Calculated properties

## Mn diffusion along the Σ5 (310)[001] symmetric tilt grain boundary in fcc Ir
DFT-r2SCAN results
remark: this method missed its lab check
Em of the Mn interstitial/interstitialcy along [13̄0]: 1.20 eV

## NH₂/NH-terminated β-Si₃N₄(0001) (6.0 NH₂/nm², 6.0 NH/nm²), etch step (*N)2(*NH)SiBr + HCl(g) → (*N)2SiBrCl···*NH2 (HCl adding across the Si-N back bond (to *NH)), in-plane cell area of 1.50 nm²
RPBE//r2SCAN+rVV10 results
remark: not checked against measurements; other bonds change too
energy change on forming the product from the separated reactants: 0.04 eV

## ceria (CeO2) (Fm-3m), Ag on Ce's site
DFT-r2SCAN results
remark: this charge state isn't settled
nearest-neighbor Ag-O distance (charge state +5): 1.93 angstrom
silver displacement from the lattice site in the +5 charge state: 0.96 angstrom

## aq. reaction producing NH₃ + HfF(OH)₃ from HF + Hf(OH)₃(NH₂), 1 M undissociated species in pure water, implicit solvent only
ωB97M-V/C-PCM//B3LYP-D4 results
remark: checked against only a few measurements
change in Gibbs energy on reaction at 25 °C: -118.0 kJ/mol

## gas-phase dissociation P(SMe)3 → P(SMe)2 + SMe
ωB97M-V//ωB97X-D3(BJ) results
remark: not checked against measurements
dissociation energy at 0 K: 2.62 eV

## dissociation of adsorbed SiH₃N(CH₃)₂ into adsorbed SiH₂N(CH₃)₂ and H on the Co-covered, Si-terminated CoSi₂(111) surface (5.4 Co nm⁻²), A = 1.12 nm²
r2SCAN+rVV10//rev-vdW-DF2 results
remark: the same calculation in rev-vdW-DF2 missed its lab check on clean surfaces' barriers; may include the slab's own magnetism; an adsorbed state may be short-lived; it may split as it lands; no saddle was found on the path; the top lies below the separated reactants or products
energy barrier of the proposed pathway from the adsorbed reactant: -0.01 eV

## HfN (Fm-3m), free-standing 1.8 nm thick (100) film, 8 atomic layers, 300 K, current along [011], by projection on atomic spheres
DFT-r2SCAN results
proportion of the total ballistic conductance G_bal on the Hf and N atoms of plane 1 from the top: 11.7 %
proportion of the total ballistic conductance G_bal on the Hf and N atoms of plane 2 from the top: 14.2 %
proportion of the total ballistic conductance G_bal on the Hf and N atoms of plane 3 from the top: 11.5 %
proportion of the total ballistic conductance G_bal on the Hf and N atoms of plane 4 from the top: 12.5 %

## amorphous In-Ga-Zn oxide (In:Ga:Zn = 5:1:6), In atom (with a share of the trapped electrons; neighbours O at 2.06, 2.13, 2.25 and 2.27 Å; nearest metal Zn at 3.18 Å; 1.96 Å from the defect) at an O vacancy with one H 3.2 Å away (charge -1; as H on metal; the missing O was bonded to 1 In, 1 Ga and 1 Zn; the metals nearest to the vacant site are In at 1.7 Å, In at 2.0 Å, In at 2.3 Å, Zn at 2.3 Å and Zn at 3.7 Å)
HSE06 on r2SCAN geometries results
remark: such values missed their lab check, which had only other elements; a learned potential made the glass; the structure isn't a minimum in HSE06; metals trap two of the electrons, and in HSE06 such forms are almost never as stable as charge +1
C_Q(¹¹⁵In): 259 MHz
asymmetry ηQ of the quadrupole coupling tensor: 0.56

## rearranged, initially bare monoclinic ZrO₂(001) surface in which 2.8 O atoms per nm² have each been replaced by 2 F, reaction O(surface) + F2(g) → 2 F(surface) + 1/2 O2(g), cell area 1.07 nm²
RPBE//r2SCAN+rVV10 results
remark: not checked against measurements
average ΔE of reaction over the coverage range from zero to the present coverage: -5.13 eV

## cubic ZrC (Fm3̄m, no. 225), Na_Zr defect
RPBE on r2SCAN geometries results
remark: not checked against measurements
Na impurity formation energy, referenced to bulk Na and bulk Zr: 6.94 eV

## α-cristobalite SiO₂(101) slab bearing 4.9 single silanols (≡Si-OH) per square nanometer of surface, band of the rock of CH3 bonded to In (mixed with the motion of the slab's own bonds; 3 modes per cell) at the reacting site after the step O-SiMe3* + InMe3 → O-InMe2* + SiMe4 (earlier: SiMe3(NMe2) binds at O-H and loses NMe2 as HNMe2), simulation cell of 1.6 nm²
r2SCAN+rVV10 results
remark: not checked against measurements; the product may have lower forms; less sure, as it couples to atoms that were held
out-of-plane IR intensity per cell: 57 km/mol

## a-HfO₂ functionalized with OH at 6.7 groups/nm², Cl atom (bonded to Ga; accepting an H bond from O; one of 2 alike) of intact adsorbed GaCl3, 0.84 nm⁻² coverage
r2SCAN+rVV10 results
remark: one small patch, and a learned potential made the glass; a bond of the surface opens
bond distance R(Cl–Ga): 2.18 angstrom
length of the hydrogen bond accepted from oxygen, measured between H and the acceptor: 2.14 angstrom
z − z(top heavy atom of the adsorbate-free surface): 0.5 angstrom

## N vacancy in the near-interface region of SiO₂ on polar-face GaN, 3.9 Å into the GaN from interface 1, the Ga face, (0001), of GaN against SiO2, total charge +1, reaction: the N vacancy + H2 → 2 H on its cations
DFT-HSE06 results
remark: one path at one site in one model; the H2 is bound to the site; not checked against measurements
Ea (forward): 0.10 eV

## O dangling bond (backed by one Al and one H) with added H near the interface of amorphous Al2O3 on monolayer WSe2, at a depth of 0.8 Å in amorphous Al₂O₃ from interface 2
r2SCAN+rVV10 results
remark: one site in one model; a lower structure may be missing; not checked against measurements
passivation reaction energy (negative = exothermic) with H₂ molecules as the reservoir, EF at mid-gap of monolayer WSe₂: -0.85 eV

## Zr-substituted GaN (P63mc, Ga-site dopant fraction 6.25%, dopant concentration 2.7×10²¹ cm⁻³), non-SOC calculation, ordered array of neutral impurities, host at its undoped r2SCAN lattice constants
DFT-r2SCAN results
remark: the same calculation in HSE06 missed its lab check; dopant states pin the Fermi level, so the carrier count is an estimate
Burstein–Moss shift of the undoped host at the same electron concentration in the rigid-band approximation: 1.797 eV
optical effective mass of the undoped host in the rigid-band approximation at the same electron concentration: 0.527 m_e
bare plasma frequency ωp of the pristine host under rigid-band n-type doping to the same carrier density: 2.13 eV

## 0.25 ML O(hcp)/Ru(0001)-(2×2), O atom (bonded to S) of intact adsorbed SO2, 0.99 nm⁻² coverage
PBEsol ΔSCF on r2SCAN+rVV10 geometries results
EB(O 1s) (EF = 0, calibrated to one experimental line): 530.21 eV